First-principles data

Q: What does PBEsol give for rhombohedral BaRhZn2 [R3m]?
A: The density of states within about 0.2 eV of the Fermi energy is 0.510 states/eV per atom, the average band velocity magnitude at EF is 4.115 10⁵ m/s, the G_VRH is 19.56 GPa, the VRH-averaged elastic modulus E is 52.62 GPa, the second-order elastic constant C11 is 111.8 GPa and the second-order elastic constant C12 is 62.36 GPa.

Q: What does SCAN give for hcp indium?
A: The density of states within about 0.2 eV of the Fermi energy is 0.432 states/eV per atom and the average band velocity magnitude at EF is 15.11 10⁵ m/s.

Q: What does LDA give for cubic aluminum monotelluride [Fm-3m] (uniaxial [001] strain of -1.5%)?
A: The density of states within about 0.2 eV of the Fermi energy is 0.429 states/eV per atom, the average band velocity magnitude at EF is 10.02 10⁵ m/s, the E_strained − E_unstrained is 1.962 meV atom⁻¹ and the uniaxial stress (tension positive) is -1.857 GPa.

Q: What does HSE06 give for MgCuAl [I4mm] (on the lattice of MgZnAl) (remark: doubtful: the k-mesh, or the interpolation on it, may be too coarse)?
A: The density of states within about 0.2 eV of the Fermi energy is 0.300 states/eV per atom and the average band velocity magnitude at EF is 11.01 10⁵ m/s.

Task: estimate the HSE06 result for rhombohedral HfCuPd3Zn [R3m] (keeping the HfMn3CuZn lattice).
Answer: density of states within about 0.2 eV of the Fermi energy 0.388 states/eV per atom

Task: estimate the LDA result for tetragonal Mo2Si [I4/mcm].
Answer: density of states within about 0.2 eV of the Fermi energy 0.784 states/eV per atom

Q: What does HSE12s+SOC give for cubic SrYAl4 [F-43m] ((110) biaxial strain, ε∥ = +1%, ε⊥ = 0)?
A: The density of states within about 0.2 eV of the Fermi energy is 0.477 states/eV per atom, the E_strained − E_unstrained is 2.169 meV atom⁻¹ and the average of the two in-plane principal stresses (tension taken as positive) is 1.583 GPa.

Task: estimate the PBEsol+SOC result for WVS3Se [P3m1] (+0.5% biaxial strain in the (0001) plane).
Answer: density of states within about 0.2 eV of the Fermi energy 0.372 states/eV per atom, maximum atom-resolved spin moment 0.679 μ_B and largest single-atom μ_orb (magnitude) 0.005 μ_B

Q: What does r2SCAN-L give for rhombohedral Sc2CS [R-3m] (keeping the Sc2NS lattice)?
A: The density of states within about 0.2 eV of the Fermi energy is 0.053 states/eV per atom.

Task: estimate the PBEsol result for cubic CaLaAgCu [F-43m].
Answer: density of states within about 0.2 eV of the Fermi energy 0.733 states/eV per atom, average band velocity magnitude at EF 4.269 10⁵ m/s, G_VRH 22.68 GPa, VRH-averaged elastic modulus E 59.66 GPa, second-order elastic constant C11 78.90 GPa and second-order elastic constant C12 41.16 GPa

Task: estimate the AM05 result for hexagonal Zr6Si2P [P-62m] (keeping the Zr6Al2P lattice).
Answer: density of states within about 0.2 eV of the Fermi energy 0.405 states/eV per atom

Task: estimate the MS2 result for tetragonal LaPdZnGe2 [I-4m2] (ε_biax = +2% in the (110) plane).
Answer: density of states within about 0.2 eV of the Fermi energy 0.251 states/eV per atom

Q: What does optB88-vdW give for Lu4N3 [I4/mmm]?
A: The density of states within about 0.2 eV of the Fermi energy is 0.283 states/eV per atom.

Task: estimate the PBEsol result for tetragonal VNi6Cd [P4/mmm].
Answer: density of states within about 0.2 eV of the Fermi energy 0.919 states/eV per atom, G_VRH 87.78 GPa, VRH-averaged elastic modulus E 230.3 GPa, second-order elastic constant C11 276.1 GPa, second-order elastic constant C12 173.9 GPa and second-order elastic constant C13 165.7 GPa

Q: What does SCAN give for orthorhombic TaRuPtPd [Pmmm]?
A: The density of states within about 0.2 eV of the Fermi energy is 0.631 states/eV per atom and the average band velocity magnitude at EF is 3.565 10⁵ m/s.

Task: estimate the PBEsol+SOC result for cubic TaMoNiAl [F-43m].
Answer: density of states within about 0.2 eV of the Fermi energy 0.510 states/eV per atom

Q: What does OFR2 give for tetragonal LiPd5As [P4/mmm] (remark: doubtful)?
A: The density of states within about 0.2 eV of the Fermi energy is 0.459 states/eV per atom.

Q: What does LDA give for tetragonal Mg2ScIn [P4/mmm]?
A: The density of states within about 0.2 eV of the Fermi energy is 0.586 states/eV per atom and the average band velocity magnitude at EF is 5.391 10⁵ m/s.

Task: estimate the HSE06 result for tetragonal HfTiIn [P4/nmm].
Answer: density of states within about 0.2 eV of the Fermi energy 0.681 states/eV per atom

Task: estimate the r²SCAN result for hexagonal YZrIn [P6_3/mmc] (keeping the ScZrIn lattice).
Answer: density of states within about 0.2 eV of the Fermi energy 1.236 states/eV per atom, orientationally averaged unscreened plasma frequency 3.752 eV, ħω_p,ab 2.881 eV, intraband plasma energy for polarisation parallel to the c axis 5.061 eV, mean ρ0 × λ over crystal directions 11.71 10⁻¹⁶ Ω m² and ρλ figure of merit for basal-plane transport 18.31 10⁻¹⁶ Ω m²

Task: estimate the HSE12s result for rhombohedral Hf2SnN [R3m].
Answer: density of states within about 0.2 eV of the Fermi energy 0.311 states/eV per atom and average band velocity magnitude at EF 7.493 10⁵ m/s

Q: What does HSE06 give for cubic Ir7Sn [Fm-3m]?
A: The density of states within about 0.2 eV of the Fermi energy is 0.733 states/eV per atom.

Task: estimate the SCAN+rVV10 result for Ga3Ge [Fm-3m] (remark: doubtful: the k-mesh, or the interpolation on it, may be too coarse).
Answer: density of states within about 0.2 eV of the Fermi energy 0.337 states/eV per atom and average band velocity magnitude at EF 13.95 10⁵ m/s

Q: What does WC give for hexagonal InAg [P6_3/mmc]?
A: The density of states within about 0.2 eV of the Fermi energy is 0.434 states/eV per atom and the average band velocity magnitude at EF is 10.51 10⁵ m/s.

Q: What does HSE06 give for orthorhombic Zr2NbCo2 [Immm]?
A: The density of states within about 0.2 eV of the Fermi energy is 0.607 states/eV per atom, the G_VRH is 45.94 GPa, the VRH-averaged elastic modulus E is 126.0 GPa, the Voigt-Reuss-Hill Poisson ratio ν_VRH is 0.372, the longitudinal sound speed in the polycrystalline material is 5.355 km s⁻¹ and the aggregate shear-wave velocity VS is 2.419 km s⁻¹.

Q: What does PBEsol give for tetragonal ScB3N4 [P-4m2]?
A: The density of states within about 0.2 eV of the Fermi energy is 0.123 states/eV per atom.

Q: What does LDA give for trigonal Hf2TiSe3Te3 [P3m1] (+4.5% [11-20] uniaxial strain, lateral dimensions fixed)?
A: The density of states within about 0.2 eV of the Fermi energy is 0.281 states/eV per atom.

Q: What does r2SCAN+SOC give for orthorhombic Mg2GaSi [Amm2] (-2.25% [100] uniaxial strain, lateral dimensions fixed)?
A: The density of states within about 0.2 eV of the Fermi energy is 0.163 states/eV per atom, the average band velocity magnitude at EF is 10.07 10⁵ m/s, the E_strained − E_unstrained is 4.442 meV atom⁻¹ and the uniaxial stress (tension positive) is -3.422 GPa.

Task: estimate the HSE06 result for orthorhombic IrNi5 [Cmmm] ((010) biaxial strain, ε∥ = -2.25%, ε⊥ = 0) (remark: doubtful: the cell isn't fully relaxed).
Answer: density of states within about 0.2 eV of the Fermi energy 0.264 states/eV per atom, spin polarization near the Fermi level -14.00 %, maximum atom-resolved spin moment 1.040 μ_B, E_strained − E_unstrained 15.01 meV atom⁻¹ and average of the two in-plane principal stresses (tension taken as positive) -9.775 GPa

Q: What does PBEsol+D3 give for tetragonal LaAu2ZnSi [I-4m2]?
A: The density of states within about 0.2 eV of the Fermi energy is 0.407 states/eV per atom.

Task: estimate the r²SCAN result for hexagonal Ti3Zr [P-6m2].
Answer: density of states within about 0.2 eV of the Fermi energy 0.910 states/eV per atom, average band velocity magnitude at EF 2.625 10⁵ m/s, orientationally averaged unscreened plasma frequency 3.297 eV, ħω_p,ab 3.609 eV, intraband plasma energy for polarisation parallel to the c axis 2.560 eV and mean ρ0 × λ over crystal directions 15.56 10⁻¹⁶ Ω m²

Task: estimate the LDA (VWN) result for tetragonal Mg3Au2Ag [P4/mmm] (keeping the Mg3Ir2Ag lattice).
Answer: density of states within about 0.2 eV of the Fermi energy 0.254 states/eV per atom